Calculated properties

Q: What does PBE give for trigonal GeSi3 (No. 156) (-1.2% biaxial strain in the (0001) plane)?
A: The harmonic mean of the directional hole effective masses is 0.205 m_0, the total energy per atom referenced to zero strain is 4.029 meV atom⁻¹ and the average in-plane normal stress (+ tensile, − compressive) is -2.593 GPa.

Task: estimate the LAK result for Ta3Al3C5 (P63/mmc).
Answer: computed band-gap energy 0.0 eV

Task: estimate the LDA result for monoclinic Ga-Al compound GaAl (No. 8) (remark: doubtful: it includes the strain energy of another functional's geometry).
Answer: enthalpy of formation 0.0 eV atom⁻¹

Task: estimate the PET-MAD-S 1.6+D3(BJ) (machine-learned potential) result for Mg3SSe2 (P3m1).
Answer: lowest zone-centre optic mode frequency (negative when imaginary) 48.56 1/cm